[HSE06 on r2SCAN geometries] amorphous In-Zn-O with In:Zn = 1:2, O atom (bonded to 1 In and 3 Zn; 3.94 Å from the defect) at an O vacancy (charge +2; the missing O was bonded to 3 In and 2 Zn; nearest metals Zn at 2.2 Å, In at 2.4 Å, In at 2.4 Å, Zn at 2.4 Å and In at 2.6 Å) (remark: such values missed their lab check; a learned potential made the glass): ¹⁷O quadrupolar coupling constant C_Q = 2.33 MHz
[LAK on r2SCAN geometries] amorphous mixed oxide of indium, gallium and zinc in the atomic proportions 4:2:3, O atom (bonded to 2 In and 1 Ga at 1.83 to 2.18 Å), defect-free, quenched sample 5 (remark: such values missed their lab check; a learned potential made the glass): ¹⁷O quadrupolar coupling constant C_Q = 4.07 MHz
[LAK on r2SCAN geometries] non-crystalline InGaZnO4, O atom (bonded to 2 In and 1 Ga; 3.39 Å from the defect) at an O vacancy (charge 0; the missing O was bonded to 3 In and 1 Zn; nearest metals Zn at 1.6 Å, In at 1.6 Å, In at 2.3 Å, In at 2.5 Å and Ga at 3.6 Å) (remark: such values missed their lab check; a learned potential made the glass): ¹⁷O quadrupolar coupling constant C_Q = 4.82 MHz
[DFT-r2SCAN] amorphous mixed oxide of indium, gallium and zinc in the atomic proportions 10:1:1, O atom (bonded to 2 In and 1 Ga; 3.13 Å from the defect) at an O vacancy holding one H (charge +1; as H on metal; the missing O was bonded to 3 In; nearest metals In at 1.8 Å, In at 2.2 Å, In at 2.3 Å, In at 3.2 Å and In at 3.6 Å) (remark: such values missed their lab check; a learned potential made the glass): ¹⁷O quadrupolar coupling constant C_Q = 6.31 MHz, ηQ = 0.23
[LAK on r2SCAN geometries] amorphous mixed oxide of indium, gallium and zinc in the atomic proportions 3:2:1, O atom (bonded to 2 In and 1 Ga at 1.90 to 2.13 Å), defect-free, quenched sample 1 (remark: such values missed their lab check; a learned potential made the glass): ¹⁷O quadrupolar coupling constant C_Q = 4.34 MHz
[DFT-r2SCAN] amorphous Ga-Zn oxide (Ga:Zn = 5:1), O atom (bonded to 3 Ga; 3.60 Å from the defect) at interstitial H (charge +1; as a hydroxyl; nearest metals Ga at 2.5 Å, Ga at 2.5 Å, Zn at 2.6 Å, Zn at 2.9 Å and Ga at 3.1 Å) (remark: such values missed their lab check; a learned potential made the glass): ¹⁷O quadrupolar coupling constant C_Q = 5.21 MHz, ηQ = 0.56
[HSE06 on r2SCAN geometries] amorphous mixed oxide of indium, gallium and zinc in the atomic proportions 2:1:3, O atom (bonded to 2 In and 2 Zn; 2.83 Å from the defect) at an O vacancy holding one H (charge -1; as H on metal; the missing O was bonded to 1 In, 1 Ga and 2 Zn; nearest metals In at 1.9 Å, Ga at 1.9 Å, Zn at 2.4 Å, Zn at 2.4 Å and Zn at 3.4 Å) (remark: such values missed their lab check; a learned potential made the glass; it may ionize in a larger cell; metals trap two of the electrons, and in HSE06 such forms are almost never as stable as charge +1): ¹⁷O quadrupolar coupling constant C_Q = 4.83 MHz
[DFT-r2SCAN] amorphous mixed oxide of indium, gallium and zinc in the atomic proportions 1:3:6, O atom (bonded to 2 Ga and 2 Zn; 3.80 Å from the defect) at interstitial H (charge -1; as H on metal; nearest metals Ga at 1.7 Å, Zn at 1.8 Å, Ga at 2.2 Å, Ga at 2.6 Å and In at 3.5 Å) (remark: such values missed their lab check; a learned potential made the glass; usually not the lowest form at this charge): ¹⁷O quadrupolar coupling constant C_Q = 3.71 MHz, ηQ = 0.38
[r2SCAN with semicore states] amorphous mixed oxide of indium, gallium and zinc in the atomic proportions 3:1:1, O atom (bonded to 2 In and 1 Ga at 1.88 to 2.19 Å), defect-free, quenched sample 3 (remark: such values missed their lab check; a learned potential made the glass; the sign means little, as η is near 1): ¹⁷O quadrupolar coupling constant C_Q = -3.15 MHz
[HSE06 on r2SCAN geometries] amorphous mixed oxide of indium, gallium and zinc in the atomic proportions 5:1:3, O atom (bonded to 3 In and 1 Zn; 2.77 Å from the defect) (the highest in coupling of 3 such) at interstitial H (charge -1; as H on metal; nearest metals In at 2.0 Å, In at 2.0 Å, Zn at 2.4 Å, Zn at 2.8 Å and In at 3.6 Å) (remark: such values missed their lab check; a learned potential made the glass; usually not the lowest form at this charge): ¹⁷O quadrupolar coupling constant C_Q = 2.69 MHz
[HSE06 on r2SCAN geometries] amorphous mixed oxide of indium, gallium and zinc in the atomic proportions 2:1:1, O atom (bonded to 3 In and 1 Zn; 3.08 Å from the defect) at an O vacancy holding one H (charge +1; as H on metal; the missing O was bonded to 3 In and 1 Zn; nearest metals In at 1.9 Å, In at 2.5 Å, Zn at 2.6 Å, In at 2.7 Å and In at 3.3 Å) (remark: such values missed their lab check; a learned potential made the glass; includes a lasting rearrangement of the glass): ¹⁷O quadrupolar coupling constant C_Q = 2.81 MHz
[LAK on r2SCAN geometries] amorphous In-Ga-O with In:Ga = 3:1, O atom (bonded to 2 In and 1 Ga; 3.94 Å from the defect) at an O vacancy (charge 0; the missing O was bonded to 3 In; nearest metals In at 1.8 Å, In at 2.2 Å, In at 2.3 Å, In at 2.8 Å and Ga at 3.8 Å) (remark: such values missed their lab check; a learned potential made the glass): ¹⁷O quadrupolar coupling constant C_Q = 4.48 MHz
[HSE06 on r2SCAN geometries] non-crystalline Ga2O3, O atom (bonded to 3 Ga; 3.98 Å from the defect) at an O vacancy (charge 0; the missing O was bonded to 3 Ga; nearest metals Ga at 1.5 Å, Ga at 1.7 Å, Ga at 2.0 Å, Ga at 2.8 Å and Ga at 3.1 Å) (remark: such values missed their lab check; a learned potential made the glass): ¹⁷O quadrupolar coupling constant C_Q = 4.70 MHz
[LAK on r2SCAN geometries] amorphous mixed oxide of indium, gallium and zinc in the atomic proportions 2:3:1, O atom (bonded to 2 In and 1 Ga; 2.86 Å from the defect) at interstitial H (charge +1; as a hydroxyl; nearest metals Ga at 2.6 Å, In at 2.6 Å, Ga at 2.7 Å, In at 2.8 Å and In at 3.0 Å) (remark: such values missed their lab check; a learned potential made the glass): ¹⁷O quadrupolar coupling constant C_Q = 4.40 MHz
[HSE06 on r2SCAN geometries] amorphous mixed oxide of indium, gallium and zinc in the atomic proportions 1:4:1, O atom (bonded to 2 In and 1 Ga; 3.23 Å from the defect) at interstitial H (charge +1; as a hydroxyl; nearest metals Ga at 2.5 Å, Zn at 2.5 Å, In at 3.0 Å, Ga at 3.4 Å and In at 3.4 Å) (remark: such values missed their lab check; a learned potential made the glass): ¹⁷O quadrupolar coupling constant C_Q = 6.57 MHz
[LAK on r2SCAN geometries] amorphous In-Ga-Zn oxide (In:Ga:Zn = 1:1:2), O atom (bonded to 2 In and 2 Zn at 2.02 to 2.23 Å), defect-free, quenched sample 4 (remark: such values missed their lab check; a learned potential made the glass; the sign means little, as η is near 1): ¹⁷O quadrupolar coupling constant C_Q = -1.84 MHz
[HSE06 on r2SCAN geometries] amorphous In-Zn oxide (In:Zn = 5:1), O atom (bonded to 3 In; 2.86 Å from the defect) at an O vacancy (charge 0; the missing O was bonded to 1 In and 2 Zn; nearest metals In at 1.7 Å, Zn at 1.7 Å, Zn at 2.6 Å, In at 3.5 Å and In at 3.6 Å) (remark: such values missed their lab check; a learned potential made the glass): ¹⁷O quadrupolar coupling constant C_Q = 5.45 MHz
[LAK on r2SCAN geometries] amorphous In-Ga-O with In:Ga = 1:2, O atom (bonded to 1 In and 2 Ga; 3.08 Å from the defect) at an O vacancy (charge 0; the missing O was bonded to 1 In and 3 Ga; nearest metals In at 1.8 Å, Ga at 1.9 Å, Ga at 2.3 Å, Ga at 2.3 Å and Ga at 3.2 Å) (remark: such values missed their lab check; a learned potential made the glass): ¹⁷O quadrupolar coupling constant C_Q = 5.22 MHz
[LAK on r2SCAN geometries] amorphous Ga-Zn oxide (Ga:Zn = 1:2), O atom (bonded to 3 Ga; 2.71 Å from the defect) at an O vacancy holding one H (charge -1; as H on metal; the missing O was bonded to 2 Ga and 1 Zn; nearest metals Zn at 1.6 Å, Ga at 1.8 Å, Zn at 3.0 Å, Ga at 3.2 Å and Zn at 3.3 Å) (remark: such values missed their lab check; a learned potential made the glass; metals trap two of the electrons, and in HSE06 such forms are almost never as stable as charge +1): ¹⁷O quadrupolar coupling constant C_Q = 4.60 MHz
[HSE06 on r2SCAN geometries] amorphous mixed oxide of indium, gallium and zinc in the atomic proportions 2:2:1, O atom (bonded to 2 In and 1 Ga; 3.12 Å from the defect) at interstitial H (charge +1; as a hydroxyl; nearest metals Zn at 2.4 Å, Zn at 2.4 Å, In at 2.7 Å, In at 3.4 Å and Ga at 3.5 Å) (remark: such values missed their lab check; a learned potential made the glass): ¹⁷O quadrupolar coupling constant C_Q = 4.24 MHz
[LAK on r2SCAN geometries] amorphous Ga-Zn-O with Ga:Zn = 1:5, O atom (bonded to 5 Zn; 3.43 Å from the defect) at interstitial H (charge -1; as H on metal; nearest metals Ga at 1.6 Å, Zn at 2.0 Å, Zn at 2.8 Å, Zn at 2.9 Å and Zn at 3.1 Å) (remark: such values missed their lab check; a learned potential made the glass; usually not the lowest form at this charge; includes a lasting rearrangement of the glass; the sign means little, as η is near 1): ¹⁷O quadrupolar coupling constant C_Q = 1.56 MHz
[r2SCAN with semicore states] amorphous In-Zn-O with In:Zn = 2:1, O atom (bonded to 1 In and 2 Zn at 1.86 to 2.10 Å), defect-free, quenched sample 2 (remark: such values missed their lab check; a learned potential made the glass): ¹⁷O quadrupolar coupling constant C_Q = 4.50 MHz
[LAK on r2SCAN geometries] amorphous mixed oxide of indium, gallium and zinc in the atomic proportions 5:1:6, O atom (bonded to 1 In, 1 Ga and 2 Zn at 1.85 to 2.11 Å), defect-free, quenched sample 4 (remark: such values missed their lab check; a learned potential made the glass): ¹⁷O quadrupolar coupling constant C_Q = 2.77 MHz
[LAK on r2SCAN geometries] amorphous mixed oxide of indium, gallium and zinc in the atomic proportions 1:1:4, O atom (of a hydroxyl; neighbours In at 2.27 Å (which has 6 O), In at 2.32 Å (6 O), In at 2.44 Å (5 O); H at 1.004 Å; 1.0 Å from the defect) at interstitial H (charge -1; as a hydroxyl; nearest metals Ga at 2.5 Å, In at 2.5 Å, In at 2.6 Å, In at 2.7 Å and Zn at 2.8 Å) (remark: such values missed their lab check; a learned potential made the glass; it may ionize in a larger cell; metals trap two of the electrons, and in HSE06 such forms are almost never as stable as charge +1; includes a lasting rearrangement of the glass): ¹⁷O quadrupolar coupling constant C_Q = -3.79 MHz, ηQ = 0.40
[DFT-r2SCAN] non-crystalline In2O3, O atom (bonded to 3 In; 3.85 Å from the defect) at an O vacancy holding one H (charge +1; as H on metal; the missing O was bonded to 3 In; nearest metals In at 1.9 Å, In at 2.0 Å, In at 2.9 Å, In at 3.6 Å and In at 3.7 Å) (remark: such values missed their lab check; a learned potential made the glass): ¹⁷O quadrupolar coupling constant C_Q = 4.91 MHz, ηQ = 0.66
[DFT-r2SCAN] amorphous In-Ga oxide (In:Ga = 1:1), O atom (bonded to 1 In and 2 Ga; 3.01 Å from the defect) at an O vacancy holding one H (charge +1; as H on metal; the missing O was bonded to 3 In and 1 Ga; nearest metals Ga at 1.9 Å, In at 2.2 Å, In at 2.5 Å, In at 2.8 Å and In at 3.2 Å) (remark: such values missed their lab check; a learned potential made the glass): ¹⁷O quadrupolar coupling constant C_Q = 5.22 MHz, ηQ = 0.72
[HSE06 on r2SCAN geometries] amorphous mixed oxide of indium, gallium and zinc in the atomic proportions 1:3:2, O atom (bonded to 1 In and 2 Ga; 4.00 Å from the defect) at interstitial H (charge -1; as H on metal; nearest metals In at 1.7 Å, Zn at 1.9 Å, Ga at 2.3 Å, Ga at 2.9 Å and In at 3.3 Å) (remark: such values missed their lab check; a learned potential made the glass; usually not the lowest form at this charge): ¹⁷O quadrupolar coupling constant C_Q = 4.98 MHz